First-principles data

formula; system; functional; remark; result
one Pt atom on free-standing single-layer h-BN with a one-ring hole of six atoms, mono-H-terminated at its 6 rim atoms; -; rev-vdW-DF2 on r²SCAN+rVV10 geometries; "not checked against measurements; a trap on the path costs more to leave; the highest hop lies on one face, not in the crossing"; ΔE‡ for passage through the sheet, relative to the landing site 0.56 eV
hydroxylated monoclinic ZrO2(-111), with 4.5 bridging OH per nm²; "reaction MoCl5 → MoCl4* + Cl* at a full inhibitor layer of bis(dimethylamino)dimethylsilane (bound by SiMe2(NMe2)2 + H* → SiC4H12N* + C2H7N; 2.3 per nm²), less one molecule per cell,, 1.33 nm² cell, gas at 10 Pa"; transition-state theory on HSE06-D3(BJ)//r²SCAN+rVV10; "not checked against measurements; from a constrained structure, not a true saddle; in the adsorbed product the ligand only bridges to the surface; other bonds change too; the product can fall back, so it assumes a further step that takes 1 s; with estimated vibrations"; "log10 of the net turnover frequency in s⁻¹ at 250 °C, neglecting competing reactions -2.1; log10 of the net turnover frequency in s⁻¹ at 400 °C, neglecting competing reactions -1.6; log10 of the net turnover frequency in s⁻¹ at 550 °C, neglecting competing reactions -1.3"
(0001) surface of wurtzite CoO bearing 5.7 bridging OH groups per square nanometre, representing cobalt native oxide; "bis(ethylcyclopentadienyl)ruthenium adsorbed on a full inhibitor layer of aniline (bound by aniline + OH* → C6H6N* + H2O; 3.6 per nm²), less one molecule per cell,, 1.40 nm² cell"; transition-state theory on r²SCAN+rVV10; "not checked against measurements; the reference layer relaxed to a lower form; with estimated vibrations"; "Arrhenius desorption activation energy of the intact molecule at 250 °C 0.98 eV; log10 of the desorption prefactor of the molecularly adsorbed species in s⁻¹ at 250 °C 18.2; base-10 logarithm of the rate constant for desorption of the intact molecule in s⁻¹ at 150 °C 6.6; base-10 logarithm of the rate constant for desorption of the intact molecule in s⁻¹ at 250 °C 8.8; base-10 logarithm of the rate constant for desorption of the intact molecule in s⁻¹ at 350 °C 10.3"
the reaction C6H6* + O* → cyclo[CCHCHCHCHCH]* + OH* on Ir(211); -; harmonic transition-state theory on optB88-vdW//rev-vdW-DF2; the same calculation in rev-vdW-DF2 missed its lab check on barriers; "200 °C forward rate constant per site at unit coverages, log10(k/s⁻¹) -4.7; 300 °C forward rate constant per site at unit coverages, log10(k/s⁻¹) -1.6; 400 °C forward rate constant per site at unit coverages, log10(k/s⁻¹) 0.7; common logarithm of the rate constant of the back reaction in s⁻¹ per site, at 300 °C and unit coverages 2.6"
the reaction CH* → C* + H* on Si/Ti-terminated C54-TiSi2(131) (axes a < b < c); -; RPBE//rev-vdW-DF2; "not checked against measurements; the surface itself rearranges"; reaction energy relative to isolated adsorbed species, without coadsorbate interactions 0.85 eV
low-density amorphous InGaZnO₄ (5.53 g/cm³); O atom (bonded to 3 In and 1 Ga at 1.87 to 2.42 Å), defect-free, quenched sample 2; LAK on r²SCAN geometries; "such values missed their lab check; a learned potential made the glass"; C_Q(¹⁷O) 2.63 MHz
barium-doped ZrO₂ in the polar Pca2_1 phase, Ba on 6.25% of cation sites with compensating V_O on 3.12% of O sites; (111) film at 0% biaxial strain, one quasi-random Zr30Ba2O62 cell; PBEsol; not checked against measurements; "mean static dielectric constant at fixed strain 27.4; out-of-plane static dielectric constant at fixed strain 28.6; tr(ε∞)/3 5.43; static dielectric constant for E ∥ a (long axis), clamped cell 24.2; low-frequency dielectric constant along [010], clamped cell 27.6; static dielectric constant parallel to the polarization axis c at constant strain 30.2"
bare Ru(0001); "reaction Ru(EtCp)2 → C14H17Ru* + H* (by C-H scission; Ru(EtCp)2 = bis(ethylcyclopentadienyl)ruthenium) at a full inhibitor layer of chlorotrimethylsilane (bound by SiMe3Cl → SiC3H8Cl* + ½ H2; 1.9 per nm²), less one molecule per cell,, 1.57 nm² cell, gas at 10 Pa"; transition-state theory on optB88-vdW//r²SCAN+rVV10; "not checked against measurements; an unconfirmed saddle; the inhibitors move aside, over an unknown barrier; the reference layer relaxed to a lower form; with estimated vibrations"; "Arrhenius activation energy at 250 °C, relative to the adsorbed state 0.53 eV; log10 k_fwd (k_fwd in s⁻¹, adsorbed reactant) at 250 °C 8.0; log10 of the back-reaction rate constant in s⁻¹ at 250 °C 10.5; log10 of the reactive sticking coefficient at 250 °C 0.0"
platinum (111) surface, bare before adsorption, with 22.5 × 10¹⁴ O atoms/cm² adsorbed; reaction 1/2 O2(g) → O(surface), 0.80 nm² cell; RPBE//r²SCAN+rVV10; "r2SCAN+rVV10 missed its lab check; a rebuilt layer, which a real surface needn't reach; r2SCAN+rVV10's magnetism here may be an artefact"; "mean energy change of the reaction on going from zero to this coverage -0.45 eV; interval-averaged reaction energy (coverage from 15.0/nm² to the current coverage) -0.54 eV"
beta-gallia; pair made of a F-on-O substitution and a Ga vacancy, charge 0, spin 1, on the Ga site with 4 O at a mean 1.84 Å and the O site with 3 Ga at a mean 1.91 Å, about C1 symmetry, nucleus: Ga with 6 O at 1.92 to 2.10 Å, 1.98 Å from the atom with the most spin, mean of 2 alike; PBEsol on HSE06 geometries; -; "⁶⁹Ga nuclear quadrupole coupling eQV_zz/h 11.0 MHz; Voronoi spin population of the atom -0.006 electrons"
bare W(110); "(cyclopentadienyl)tris(dimethylamido)hafnium adsorbed on a full inhibitor layer of butylphosphonic acid (bound by BuPO3H2 → PC4H10O3* + ½ H2; 5.4 per nm²), 1.48 nm² cell"; rev-vdW-DF2//r²SCAN+rVV10; not checked against measurements; molecular adsorption energy (negative if bound) -0.61 eV
zinc-blende gallium(III) arsenide; Li-on-Ga substitution; DD-RSH-CAM; -; "shortest Li–As bond length, q = -1 2.38 Å; magnitude of the Li displacement from its lattice site for defect charge -1 0.15 Å; shortest Li–As bond length, q = -2 2.36 Å; magnitude of the Li displacement from its lattice site for defect charge -2 0.13 Å"